Calculated properties

Compound & Space group & Case & Method & CBM depth below vacuum [eV] \\
\hline
CoSBr & C2/m & sheet, 2 layers thick & DFT (LDA) & 5.19 \\